Computed values

At the DFT (PBEsol) level, cubic ScPd$_4$Au in F$\bar{4}$3m shows a bulk elastic modulus of 169 GPa.